First-principles data

formula; symmetry; system; functional; remark; result
RbCuH2O2; C2; same cell size and shape as KCuH2O2; PBEsol+D3; doubtful; hole mass (harmonic mean over directions) 4.803 m_e
TaWSe4; C2/m; under biaxial strain of +1.5% in the (100) plane; optB88-vdW; doubtful; density of states within about 0.4 eV of the Fermi level 0.458 states/eV per atom